Calculated properties

| compound | symmetry | system | theory | remark | surface energy [J/m2] |
|---|---|---|---|---|---|
| hexagonal Ti2Cu3Al | P6_3/mmc | (10-12) surface plane | r²SCAN | - | 2.0 |
| HgSnAs2 | I-42d | (100) surface | r²SCAN | - | 0.6 |
| tetragonal Fe5Si3 | I4/mcm | (101) surface plane | r²SCAN | - | 1.8 |
| Bi2GeSe4 | R-3m | (0001) surface | r2SCAN+rVV10 | - | 0.1 |
| orthorhombic SnSiSe3 | Ibam | (010) surface plane | r2SCAN+rVV10 | - | 0.1 |
| orthorhombic Tm2FeC4 | Ibam | (010) surface plane | r²SCAN | - | 1.0 |
| monoclinic CsNa3S10 | P2_1/c | (010) surface plane | r²SCAN | - | 0.2 |
| hexagonal Mn2GaC | P6_3/mmc | (10-13) surface plane | r²SCAN | - | 1.6 |
| monoclinic LiBe4In4Al5Si6N20 | Pc | (100) surface plane | r²SCAN | may be polar | 2.4 |
| Ti2Mn3Al | C2/m | (22-1) surface | r²SCAN | - | 2.0 |
| Co4Pt | I4/m | (231) surface | r²SCAN | - | 2.2 |
| rhombohedral V3ZnN | R-3m | (10-11) surface plane | r²SCAN | - | 1.9 |